Simulation summary

| Formula | System | Theory | Remark | Result |
|---|---|---|---|---|
| IrH(PF3)4/IrAl(110) with mixed Al/Ir termination | - | r2SCAN+rVV10//rev-vdW-DF2 | the same calculation in rev-vdW-DF2 missed its lab check on binding energies | harmonic free energy of adsorption at 10 Pa (200 °C) 0.68 eV; harmonic free energy of adsorption at 10 Pa (300 °C) 0.96 eV; harmonic free energy of adsorption at 10 Pa (400 °C) 1.24 eV |
| gas-phase reaction RhCp(CO)2 → Rh(CO)2 + Cp | - | a collision-limit estimate on ωB97M(2)//PBE0-D3(BJ) with Lindemann falloff | not checked against measurements; far from the other functionals | log10 of an upper bound on the rate constant in s⁻¹ (300 °C, in 100 Pa of N2) -17.1 |
| Si30C10O55H30 supercell representing OSG (SiCOH) with 1 terminal methyl per 3 Si | one HCl molecule, at one cell's bottleneck, centred 1.48 Å from the nearest atom of the undisturbed glass, closest contact H to H 1.78 Å, at the transition state | r2SCAN+rVV10 | the glass is a bond-switching model; the top is approximate, as no saddle converged | Bader charge of the molecule -0.02 e; bond length in the molecule 1.285 Å; largest displacement of an atom of the glass 1.30 Å; strain energy of the glass 0.19 eV |
| free pair of neutral copper and technetium atoms | lowest electronic state found, relative to the separate atoms | scalar-relativistic ωB97M-V | not checked against measurements | interaction energy (0.3 Å apart) 7969.7 eV; interaction energy (0.35 Å apart) 5359.0 eV; interaction energy (0.4 Å apart) 3711.1 eV; interaction energy (0.45 Å apart) 2647.1 eV; interaction energy (0.5 Å apart) 1945.9 eV; interaction energy (0.6 Å apart) 1036.8 eV |
| decomposition step of surface-bound cyclic CH(O)CHCHCHCHCH to cyclic CCHCH(O)CHCHCH plus adsorbed H on Ru(10-15) | - | r2SCAN+rVV10//rev-vdW-DF2 | the same calculation in rev-vdW-DF2 missed its lab check | activation barrier from the adsorbed reactant 0.62 eV |
| bare wurtzite ZnO(10-10) | ordered monolayer of the phosphonic acid C8H19O3P (R-PO(OH)2 → RPO3H* + H*, R = octyl, H* on a surface anion), 2.98 molecules per nm², 1 per cell | r2SCAN+rVV10 on rev-vdW-DF2 geometries | not checked against measurements | reaction energy per molecule (from the uncoated surface and the gas, negative if favourable) -4.05 eV |
| diamond (carbon) | Co_i, charge -1 | r2SCAN + T-matrix | not checked against measurements | resonant phonon-scattering frequency 6.0 THz |
| hafnon (hafnium silicate) | Sb_Si, with the pure elements as reservoirs | r2SCAN with HSE06 band edges | not converged with the cell's size; not checked against measurements | formation energy with Fermi level in mid gap 7.90 eV; most stable charge with Fermi level in mid gap 1 e |
| gas-phase protolysis Ni(CH2CHCH2)Cp + N2H4 → Ni(NH2NH)Cp + CH3CHCH2 | - | ωB97X-D3(BJ) | - | reaction entropy at 298 K and 1 bar 23.9 J/(mol K); zero-point contribution to the reaction enthalpy -2.0 kJ/mol |
| Nb-doped InGaZnO4 (R3m, 11.1% of Zn sites substituted, 1.4×10²¹ cm⁻³) | crystal with Ga and Zn in separate layers, periodic array of neutral dopants, at the undoped r2SCAN lattice, no spin-orbit coupling | r2SCAN | not checked against measurements; one dopant per cell can't show mixed charge states | number of free electrons per dopant 1 |
| stepwise complex formation reaction [CoCl(H2O)5]²⁺ + Cl⁻ ⇌ [CoCl2(H2O)4]⁺ + H2O in aqueous medium | - | DLPNO-CCSD(T)/CBS//B3LYP-D4 plus ωB97M-V/SMD solvation with no outer waters | the same calculation in ωB97M-V/SMD missed its lab check; the method's mean absolute error on like measurements is 9.5 log units; a large T1 diagnostic; a closed shell was kept, though an open one is lower | log10 of the binding constant at 25 °C 10.7 |
| Ru(EtCp)2 adsorbed on Si0.5Ge0.5(100), with OH on each dimer's Si and H on its Ge, on alternate sides of the row | coverage 0.82 per nm², intact | r2SCAN+rVV10 | one random arrangement of the alloy | shortest nonbonded distance from adsorbate Ru to surface H 2.63 Å; largest change in Ru-C bond length on adsorption 0.018 Å; largest change in C-C bond length on adsorption 0.010 Å |
| random substitutional Au0.75Pt0.25 alloy with the fcc structure | - | r2SCAN | - | lattice constant a 4.075 Å; mean Au-Au bond length 2.891 Å; mean Au-Pt bond length 2.875 Å; mean Pt-Pt bond length 2.835 Å |
| CCCCC* dissociation into CCCC* and C* on the Co/Si-terminated CoSi(100) surface | - | r2SCAN+rVV10//rev-vdW-DF2 | the same calculation in rev-vdW-DF2 missed its lab check; the saddle has no imaginary mode on a rigid slab; the barrier may be too low, as DFT didn't follow the whole path; the slab's lower magnetic state isn't used | activation barrier from the adsorbed reactant 1.38 eV |
| Mg at the Σ9 (114)[1-10] symmetric tilt grain boundary in bcc Mo | 1.19 solute atoms per nm² | r2SCAN | this method missed its lab check | segregation energy from its most stable site in bulk Mo (negative if bound) (most stable site) -1.10 eV |
| tetragonal P42/nmc Hf0.5Zr0.5O2 with Ge substituting 6.25% of the cations | clamped to the polar phase's (001) plane at +2% biaxial strain, in its own lowest orientation, one quasi-random Hf15Zr15Ge2O64 cell | HSE06 on r2SCAN+rVV10 geometries | not checked against measurements; the tetragonal cell is distorted, and is tetragonal only on average | computed band gap (counting any defect levels) 5.85 eV |